Ir(CH3C(O)CC(CH3)O)(CO)2 adsorbed on Ir(211)
functional: rev-vdW-DF2
remark: some starts fell apart, so it may be short-lived
longest intra-adsorbate Ir-C bond length: 2.16 Å